formula & space group & system & method & calculated energy band gap [eV] \\
\hline
CaMgAsBr & Pmm2, #25 & under an applied pressure of 3 GPa & SCAN & 0.00 \\